AuBi2Sb [R-3m], neutral Bi vacancy, 28-atom supercell, elemental reference states by optB88-vdW (remark: doubtful: it includes the strain energy of another functional's geometry) => formation energy 1.16 eV
cubic Al3Ti, Zn substitutional on Al, substituted fraction x = 1/24 by SevenNet-0 (machine-learned potential) => substitution energy 0.22 eV
Cd5Hg3S8 [P3m1] by LAK => calculated widest gap near the Fermi level 0.904 eV, calculated gap between filled and empty levels 0.904 eV
gurimite (Ba3O8V2), Ge substitutional on vanadium, substituted fraction x = 1/8 by DFT-PBEsol => substitution energy 5.51 eV
HfBiTe [R-3m], sheet, 1 layer by r²SCAN+D3(BJ) => work function 4.66 eV
ordered W0.4Mo0.6 [I4/mmm], (110) face, slab thickness = 6.7 Å by DFT-HSE06 => density of states within about 0.2 eV of the Fermi level 0.656 states/eV per atom
Cr2MnV [F-43m], (110) face, slab thickness = 8.0 Å by DFT-r2SCAN (remark: doubtful: the run may have ended in a false, metastable or unconverged electronic or spin state) => work function 4.66 eV
Ag3AuCd2O8 [P-1] by MACE-MPA-0 (machine-learned potential) => volume 13.1 Å³ per atom
GeRu2SiY, (100)-cut slab, thickness of about 8 Å, with substitution of the outermost Ru by Co by DFT-r2SCAN (remark: doubtful) => density of states within about 0.2 eV of the Fermi level 0.408 states/eV per atom, spin polarisation near the Fermi level -1.48 %, largest spin moment on one atom 1.781 μB
AgHg2AlTe4 [I-42m], Pb substituting for Ag, 1 in 4 by DFT-PBEsol (remark: doubtful) => substitution energy 0.54 eV
Ba3IrO6 [C2/m], (010) face, slab thickness = 9.0 Å by DFT-r2SCAN (remark: not the ground state) => net magnetic moment 0.29 μB per atom
Pb3Zn2S5 [C2/m] by DFT-PBEsol => calculated widest gap near the Fermi level 0.377 eV, calculated gap between filled and empty levels 0.377 eV
Pt4Si4Ti3 [Immm] by PET-OMat-S (machine-learned potential) => volume 15.4 Å³ per atom
rhombohedral CNi3 by AM05 => density of states within about 0.4 eV of the Fermi level 0.633 states/eV per atom
Br3InSn [R3c] by HISS => calculated band gap 2.29 eV
GeO6Ti2 [C2/c], (001) face, slab thickness = 10.1 Å by DFT-r2SCAN => electron affinity 4.48 eV
CuRhS4Si [Imma] by DFT-HSE06 => calculated widest gap near the Fermi level 1.809 eV, calculated gap between filled and empty levels 1.809 eV
F4In2Pb, neutral Pb on the In site in a sheet, 28-atom supercell by DFT-PBEsol (remark: doubtful) => work function 2.75 eV
Ca3HfO8Sr3 [C2/m] by DFT (LDA) (remark: doubtful) => hole mass (harmonic mean over directions) 1.164 m_e
MgNi2Zr, (110)-cut slab, thickness of about 9 Å, with substitution of the outermost Mg by Al by DFT-PBEsol => mean distance to the nearest neighbour 2.520 Å, height between the outermost atoms 6.615 Å, distance from a replaced site to the nearest atom of the rest of the film 2.509 Å
ilmenite-type ZnSiO3 [R-3], Au substituting for Si, 1 in 8 by DD-r²SCANH => calculated gap between filled and empty levels 3.527 eV, net spin moment of the cell 1 μB, largest spin moment on one atom 0.398 μB
CoH6KRb2 [Fm-3m], neutral H vacancy, 40-atom supercell by DFT-r2SCAN => net spin moment of the cell 1 μB, largest spin moment on one atom 0.639 μB
Pt4PdZn5 [P4/mmm], (110) surface, 8.0 Å film by DFT-r2SCAN => surface energy 1.76 J/m²
Al4CaIr2Rh [R-3m], (10-10) face, slab thickness = 4.9 Å by PET-OMat-S (machine-learned potential) => surface energy 1.46 J/m²
I6InRbTlY [R3] by DFT-r2SCAN => elastic constant C33 12.05 GPa, elastic constant C44 4.89 GPa, energy of mixing from RbYIn2I6 and RbYTl2I6 in the R3 structure -0.328 meV/atom, Poisson's ratio (Hill average) 0.403, longitudinal speed of sound in a polycrystal 1.869 km/s, transverse speed of sound in a polycrystal 0.752 km/s
Be3HgS4 [P-43m] by DFT-HSE06 => mean electron effective mass 0.23 electron masses
Ga2HgS2Se2 [P1], neutral Ga vacancy (site 1 of 2), 35-atom supercell by DFT-r2SCAN => net spin moment of the cell 1 μB, largest spin moment on one atom 0.377 μB
ClNiO3Sr2 [P4/nmm], (100) face, slab thickness = 7.6 Å by DFT-r2SCAN => surface energy 0.86 J/m²
CaPd3Si2 [Imm2], As substitutional on Si (site 2 of 2), substituted fraction x = 1/12 by DFT-r2SCAN => density of states within about 0.4 eV of the Fermi level 0.350 states/eV per atom
ordered In0.5Al0.5As0.75Sb0.25 [P3m1], Bi substitutional on Sb, substituted fraction x = 1/4 by DD-r²SCANH => calculated widest gap near the Fermi level 0.863 eV, calculated gap between filled and empty levels 0.863 eV
Pt5S3Se5Te2 [P3m1], O substituting for S (site 3 of 3), 1 in 9 by r²SCAN+D3(BJ) => density of states within about 0.4 eV of the Fermi level 0.219 states/eV per atom
Sn3Si6C [Imm2] by r²SCAN+D3(BJ) => formation energy 0.36 eV per atom